Computed values

binary-encounter-Bethe (BEB) theory on Hartree-Fock orbitals with an ωB97M-V threshold run on gaseous ScCp2, name: bis(cyclopentadienyl)scandium (remark: not checked against measurements; Hartree-Fock's electronic state may differ from DFT's) finished: total electron ionization cross section at 50 eV = 24.8 Å², total electron ionization cross section at 70 eV = 26.0 Å², total electron ionization cross section at 100 eV = 25.2 Å², total electron ionization cross section at 200 eV = 19.9 Å², total electron ionization cross section at 500 eV = 11.6 Å², total electron ionization cross section at 1000 eV = 7.03 Å²
binary-encounter-Bethe (BEB) theory on Hartree-Fock orbitals with an ωB97M-V threshold run on gaseous InCl(NMe2)2, name: chlorobis(dimethylamido)indium (remark: not checked against measurements) finished: total electron ionization cross section at 50 eV = 20.6 Å², total electron ionization cross section at 70 eV = 22.1 Å², total electron ionization cross section at 100 eV = 21.7 Å², total electron ionization cross section at 200 eV = 17.5 Å², total electron ionization cross section at 500 eV = 10.4 Å², total electron ionization cross section at 1000 eV = 6.38 Å²
binary-encounter-Bethe (BEB) theory on Hartree-Fock orbitals with an ωB97M-V threshold run on gaseous MoCpMe(CO)3, name: tricarbonyl(cyclopentadienyl)(methyl)molybdenum (remark: not checked against measurements; Hartree-Fock's electronic state may differ from DFT's) finished: total electron ionization cross section at 50 eV = 23.7 Å², total electron ionization cross section at 70 eV = 25.7 Å², total electron ionization cross section at 100 eV = 25.5 Å², total electron ionization cross section at 200 eV = 20.9 Å², total electron ionization cross section at 500 eV = 12.6 Å², total electron ionization cross section at 1000 eV = 7.71 Å²
binary-encounter-Bethe (BEB) theory on Hartree-Fock orbitals with an ωB97M-V threshold run on gaseous Sn(OtBu)3, name: tris(tert-butoxo)tin (remark: not checked against measurements) finished: total electron ionization cross section at 50 eV = 35.5 Å², total electron ionization cross section at 70 eV = 38.3 Å², total electron ionization cross section at 100 eV = 37.9 Å², total electron ionization cross section at 200 eV = 30.5 Å², total electron ionization cross section at 500 eV = 18.1 Å², total electron ionization cross section at 1000 eV = 11.0 Å²
binary-encounter-Bethe (BEB) theory on Hartree-Fock orbitals with an ωB97M-V threshold run on gaseous GeH, name: germylidyne radical (remark: not checked against measurements) finished: total electron ionization cross section at 50 eV = 5.05 Å², total electron ionization cross section at 70 eV = 4.77 Å², total electron ionization cross section at 100 eV = 4.22 Å², total electron ionization cross section at 200 eV = 2.94 Å², total electron ionization cross section at 500 eV = 1.56 Å², total electron ionization cross section at 1000 eV = 0.907 Å²
binary-encounter-Bethe (BEB) theory on Hartree-Fock orbitals with an ωB97M-V threshold run on gaseous MoCl2(NCMe)2, name: bis(acetonitrile)dichloromolybdenum (remark: not checked against measurements; Hartree-Fock's electronic state may differ from DFT's) finished: total electron ionization cross section at 50 eV = 23.9 Å², total electron ionization cross section at 70 eV = 25.0 Å², total electron ionization cross section at 100 eV = 24.2 Å², total electron ionization cross section at 200 eV = 19.0 Å², total electron ionization cross section at 500 eV = 11.1 Å², total electron ionization cross section at 1000 eV = 6.72 Å²
binary-encounter-Bethe (BEB) theory on Hartree-Fock orbitals with an ωB97M-V threshold run on gaseous MoO(OMe)2, name: dimethoxooxomolybdenum (remark: not checked against measurements; Hartree-Fock's electronic state may differ from DFT's; a ground state's spin is unsure) finished: total electron ionization cross section at 50 eV = 12.9 Å², total electron ionization cross section at 70 eV = 14.1 Å², total electron ionization cross section at 100 eV = 14.2 Å², total electron ionization cross section at 200 eV = 11.9 Å², total electron ionization cross section at 500 eV = 7.26 Å², total electron ionization cross section at 1000 eV = 4.48 Å²
binary-encounter-Bethe (BEB) theory on Hartree-Fock orbitals with an ωB97M-V threshold run on gaseous BeMe, name: methylberyllium (remark: not checked against measurements) finished: total electron ionization cross section at 50 eV = 5.46 Å², total electron ionization cross section at 70 eV = 5.48 Å², total electron ionization cross section at 100 eV = 5.11 Å², total electron ionization cross section at 200 eV = 3.83 Å², total electron ionization cross section at 500 eV = 2.16 Å², total electron ionization cross section at 1000 eV = 1.29 Å²
binary-encounter-Bethe (BEB) theory on Hartree-Fock orbitals with an ωB97M-V threshold run on gaseous TiCpF, name: (cyclopentadienyl)fluorotitanium (remark: not checked against measurements; Hartree-Fock's electronic state may differ from DFT's) finished: total electron ionization cross section at 50 eV = 13.6 Å², total electron ionization cross section at 70 eV = 14.6 Å², total electron ionization cross section at 100 eV = 14.5 Å², total electron ionization cross section at 200 eV = 12.0 Å², total electron ionization cross section at 500 eV = 7.24 Å², total electron ionization cross section at 1000 eV = 4.45 Å²
binary-encounter-Bethe (BEB) theory on Hartree-Fock orbitals with an ωB97M-V threshold run on gaseous Zn(tBu), name: (tert-butyl)zinc (remark: not checked against measurements) finished: total electron ionization cross section at 50 eV = 13.6 Å², total electron ionization cross section at 70 eV = 14.2 Å², total electron ionization cross section at 100 eV = 13.8 Å², total electron ionization cross section at 200 eV = 11.0 Å², total electron ionization cross section at 500 eV = 6.70 Å², total electron ionization cross section at 1000 eV = 4.17 Å²
binary-encounter-Bethe (BEB) theory on Hartree-Fock orbitals with an ωB97M-V threshold run on gaseous ScMe, name: methylscandium (remark: not checked against measurements; its ionization threshold is unsure; Hartree-Fock's electronic state may differ from DFT's; spin-contaminated) finished: total electron ionization cross section at 50 eV = 8.28 Å², total electron ionization cross section at 70 eV = 8.19 Å², total electron ionization cross section at 100 eV = 7.63 Å², total electron ionization cross section at 200 eV = 5.77 Å², total electron ionization cross section at 500 eV = 3.29 Å², total electron ionization cross section at 1000 eV = 1.98 Å²
binary-encounter-Bethe (BEB) theory on Hartree-Fock orbitals with an ωB97M-V threshold run on gaseous InH(NMe2)2, name: bis(dimethylamido)hydridoindium (remark: not checked against measurements) finished: total electron ionization cross section at 50 eV = 18.7 Å², total electron ionization cross section at 70 eV = 20.0 Å², total electron ionization cross section at 100 eV = 19.7 Å², total electron ionization cross section at 200 eV = 15.9 Å², total electron ionization cross section at 500 eV = 9.49 Å², total electron ionization cross section at 1000 eV = 5.81 Å²
binary-encounter-Bethe (BEB) theory on Hartree-Fock orbitals with an ωB97M-V threshold run on gaseous Zn(NEtMe)2, name: bis(ethylmethylamido)zinc (remark: not checked against measurements) finished: total electron ionization cross section at 50 eV = 22.2 Å², total electron ionization cross section at 70 eV = 23.7 Å², total electron ionization cross section at 100 eV = 23.3 Å², total electron ionization cross section at 200 eV = 19.0 Å², total electron ionization cross section at 500 eV = 11.5 Å², total electron ionization cross section at 1000 eV = 7.09 Å²
binary-encounter-Bethe (BEB) theory on Hartree-Fock orbitals with an ωB97M-V threshold run on gaseous Cu(CO)3, name: tricarbonylcopper (remark: not checked against measurements; Hartree-Fock's electronic state may differ from DFT's) finished: total electron ionization cross section at 50 eV = 8.75 Å², total electron ionization cross section at 70 eV = 9.92 Å², total electron ionization cross section at 100 eV = 10.4 Å², total electron ionization cross section at 200 eV = 9.33 Å², total electron ionization cross section at 500 eV = 6.23 Å², total electron ionization cross section at 1000 eV = 4.02 Å²
binary-encounter-Bethe (BEB) theory on Hartree-Fock orbitals with an ωB97M-V threshold run on gaseous AlH(AsH3), name: (arsine)hydridoaluminium (remark: not checked against measurements) finished: total electron ionization cross section at 50 eV = 10.2 Å², total electron ionization cross section at 70 eV = 9.74 Å², total electron ionization cross section at 100 eV = 8.72 Å², total electron ionization cross section at 200 eV = 6.16 Å², total electron ionization cross section at 500 eV = 3.31 Å², total electron ionization cross section at 1000 eV = 1.93 Å²
binary-encounter-Bethe (BEB) theory on Hartree-Fock orbitals with an ωB97M-V threshold run on gaseous ZrCp2Cl, name: chlorobis(cyclopentadienyl)zirconium (remark: not checked against measurements; Hartree-Fock's electronic state may differ from DFT's) finished: total electron ionization cross section at 50 eV = 27.7 Å², total electron ionization cross section at 70 eV = 29.0 Å², total electron ionization cross section at 100 eV = 28.1 Å², total electron ionization cross section at 200 eV = 22.1 Å², total electron ionization cross section at 500 eV = 12.9 Å², total electron ionization cross section at 1000 eV = 7.78 Å²
binary-encounter-Bethe (BEB) theory on Hartree-Fock orbitals with an ωB97M-V threshold run on gaseous HfI2, name: hafnium diiodide (remark: not checked against measurements; Hartree-Fock's electronic state may differ from DFT's; spin-contaminated) finished: total electron ionization cross section at 50 eV = 15.6 Å², total electron ionization cross section at 70 eV = 15.2 Å², total electron ionization cross section at 100 eV = 13.8 Å², total electron ionization cross section at 200 eV = 10.1 Å², total electron ionization cross section at 500 eV = 5.54 Å², total electron ionization cross section at 1000 eV = 3.27 Å²
binary-encounter-Bethe (BEB) theory on Hartree-Fock orbitals with an ωB97M-V threshold run on gaseous NbI, name: niobium monoiodide (remark: not checked against measurements; Hartree-Fock's electronic state may differ from DFT's) finished: total electron ionization cross section at 50 eV = 11.8 Å², total electron ionization cross section at 70 eV = 11.6 Å², total electron ionization cross section at 100 eV = 10.6 Å², total electron ionization cross section at 200 eV = 7.77 Å², total electron ionization cross section at 500 eV = 4.32 Å², total electron ionization cross section at 1000 eV = 2.57 Å²
binary-encounter-Bethe (BEB) theory on Hartree-Fock orbitals with an ωB97M-V threshold run on gaseous InMe2, name: dimethylindium (remark: not checked against measurements) finished: total electron ionization cross section at 50 eV = 10.2 Å², total electron ionization cross section at 70 eV = 10.7 Å², total electron ionization cross section at 100 eV = 10.3 Å², total electron ionization cross section at 200 eV = 8.17 Å², total electron ionization cross section at 500 eV = 4.88 Å², total electron ionization cross section at 1000 eV = 3.00 Å²
binary-encounter-Bethe (BEB) theory on Hartree-Fock orbitals with an ωB97M-V threshold run on gaseous ZnMe(NC4H8), name: methyl(pyrrolidino)zinc (remark: not checked against measurements) finished: total electron ionization cross section at 50 eV = 16.8 Å², total electron ionization cross section at 70 eV = 18.0 Å², total electron ionization cross section at 100 eV = 17.7 Å², total electron ionization cross section at 200 eV = 14.4 Å², total electron ionization cross section at 500 eV = 8.81 Å², total electron ionization cross section at 1000 eV = 5.47 Å²
binary-encounter-Bethe (BEB) theory on Hartree-Fock orbitals with an ωB97M-V threshold run on gaseous Hf(NMe2)2(OiPr), name: bis(dimethylamido)(isopropoxo)hafnium (remark: not checked against measurements; Hartree-Fock's electronic state may differ from DFT's) finished: total electron ionization cross section at 50 eV = 27.7 Å², total electron ionization cross section at 70 eV = 29.5 Å², total electron ionization cross section at 100 eV = 28.8 Å², total electron ionization cross section at 200 eV = 23.0 Å², total electron ionization cross section at 500 eV = 13.6 Å², total electron ionization cross section at 1000 eV = 8.25 Å²
binary-encounter-Bethe (BEB) theory on Hartree-Fock orbitals with an ωB97M-V threshold run on gaseous InMe2(OH2), name: aquadimethylindium (remark: not checked against measurements) finished: total electron ionization cross section at 50 eV = 12.3 Å², total electron ionization cross section at 70 eV = 13.0 Å², total electron ionization cross section at 100 eV = 12.6 Å², total electron ionization cross section at 200 eV = 10.2 Å², total electron ionization cross section at 500 eV = 6.13 Å², total electron ionization cross section at 1000 eV = 3.77 Å²
binary-encounter-Bethe (BEB) theory on Hartree-Fock orbitals with an ωB97M-V threshold run on gaseous Co(O2CH), name: (formato)cobalt (remark: not checked against measurements; Hartree-Fock's electronic state may differ from DFT's) finished: total electron ionization cross section at 50 eV = 6.39 Å², total electron ionization cross section at 70 eV = 7.06 Å², total electron ionization cross section at 100 eV = 7.25 Å², total electron ionization cross section at 200 eV = 6.41 Å², total electron ionization cross section at 500 eV = 4.21 Å², total electron ionization cross section at 1000 eV = 2.69 Å²
binary-encounter-Bethe (BEB) theory on Hartree-Fock orbitals with an ωB97M-V threshold run on gaseous HfEtCl2, name: dichloro(ethyl)hafnium (remark: not checked against measurements; Hartree-Fock's electronic state may differ from DFT's) finished: total electron ionization cross section at 50 eV = 15.3 Å², total electron ionization cross section at 70 eV = 16.0 Å², total electron ionization cross section at 100 eV = 15.4 Å², total electron ionization cross section at 200 eV = 12.0 Å², total electron ionization cross section at 500 eV = 6.92 Å², total electron ionization cross section at 1000 eV = 4.17 Å²